Computed values

compound, symmetry, case, method, remark, ⁶¹Ni anisotropic hyperfine coupling (A∥ − A_iso)/2 [MHz]
diamond cubic silicon, -, "substitutional Al impurity complexed with the Ni interstitial, charge 0, spin 1/2, about Cs symmetry, nucleus: Ni with 5 Si at 2.31 to 2.38 Å and 1 Al at 2.36 Å, part of the defect and with the most spin", HSE06 hybrid DFT, "transition-metal guests' couplings missed their lab check; the orbital term is left out, and may be large", 47.0
monoclinic hafnium oxide, P21/c, "Hf-site Ni, charge -2, spin 1, about C1 symmetry, nucleus: Ni with 4 O at 1.97 to 2.20 Å, part of the defect and with the most spin", HSE06 hybrid DFT, "transition-metal guests' couplings missed their lab check; the orbital term is left out, and may be large", 4.07